titanium monoxide (TiO) (space group P-6m2, no. 187) by r2SCAN+U → occupation n_3d per Ti atom 2.6, occupied Ti 3d band center relative to the Fermi level -3.09 eV, occupation n_2p per O atom 5.0, occupied O 2p band center relative to the Fermi level -7.31 eV
C15H13BrN2O (space group P2_1, no. 4) by r2SCAN+rVV10 → occupation n_2p per C atom 2.8, occupied C 2p band center relative to the valence band maximum -4.59 eV, occupation n_1s per H atom 0.7, occupied H 1s band center relative to the valence band maximum -5.74 eV, occupation n_2p per O atom 4.7, occupied O 2p band center relative to the valence band maximum -2.77 eV
La4SSnTe2 (space group Imma, no. 74) by r2SCAN+rVV10 → occupation n_3p per S atom 4.6, occupied S 3p band center relative to the Fermi level -4.43 eV
C12H4Cl4O2 (space group P-1, no. 2) by r2SCAN+rVV10 → occupation n_3p per Cl atom 5.0, occupied Cl 3p band center relative to the valence band maximum -3.18 eV
Au3Ge4Sr2Zn (space group P-4m2, no. 115) by r²SCAN → occupation n_4p per Ge atom 3.3, occupied Ge 4p band center relative to the Fermi level -3.11 eV
Au2Al2Sn (space group P63/mmc) by r²SCAN → occupation n_5p per Sn atom 2.8, occupied Sn 5p band center relative to the Fermi level -3.55 eV
Ba6Br2P2S (space group C2/m, no. 12) by r2SCAN+rVV10 → occupation n_5p per Ba atom 6.0, occupied Ba 5p band center relative to the Fermi level -14.52 eV, occupation n_3p per P atom 5.0, occupied P 3p band center relative to the Fermi level -2.14 eV, occupation n_3p per S atom 5.5, occupied S 3p band center relative to the Fermi level -3.86 eV
As2CaCdRb2 (space group P-4m2, no. 115) by r2SCAN+rVV10 → occupation n_4p per Rb atom 6.0, occupied Rb 4p band center relative to the valence band maximum -11.65 eV, occupation n_4d per Cd atom 10, occupied Cd 4d band center relative to the valence band maximum -8.07 eV, occupation n_4s per As atom 1.8, occupied As 4s band center relative to the valence band maximum -9.23 eV